Calculated properties

Sc₂Zr₂Ta₇C₉(1 1 3) slab [P1̄] by r2SCAN => surface energy 1.9 J m⁻²